C (Fd-3m), Be on C's site next to Sn on C's site, charge -1, spin 1/2, about C3v symmetry, nucleus: Sn with 6 C at 1.93 to 2.46 Å and 1 Be at 1.96 Å, part of the defect, 1.96 Å from the atom with the most spin by PBEsol on HSE06 geometries (remark: the isotropic part lacks core polarization) => Fermi contact term of the ¹¹⁹Sn hyperfine interaction -5522 MHz, ¹¹⁹Sn dipolar hyperfine coupling T (A∥ = a_iso + 2T) -312 MHz